Simulation summary

With DFT-r2SCAN, we obtain for an In atom (bonded to 6 O; 3.23 Å from the defect) at interstitial H (charge -1; as H on metal; nearest metals Zn at 1.6 Å, Zn at 1.7 Å, In at 3.2 Å, In at 3.2 Å and Ga at 3.3 Å) in amorphous InGaZnO4 (remark: not checked against measurements; a learned potential made the glass; usually not the lowest form at this charge; without the cell's charged background, about 0.2 eV higher per unit of positive charge; with the core hole its sign may differ) an initial-state chemical shift of the In 1s binding energy from its mean in the defect-free film of -0.11 eV and an In 1s binding energy shift in the initial-state approximation, relative to the same atom without the defect of 0.22 eV.